Computed values

crystal	system	method	remark	solute-induced increase in specific grain boundary resistance [fΩ m²]	resistance-area product [fΩ m²]	average reflection probability R [%]	Landauer conductance per unit area [×10¹⁵ S/m²]
F at the Σ7 (321)[-111] symmetric tilt grain boundary in bcc Mo	interstitial, 1.08 solute atoms per nm²	LAK + Landauer transport	the same calculation in r2SCAN missed its lab check on pure metals' clean boundaries; may not be converged	0.058	0.860	49.6	0.5772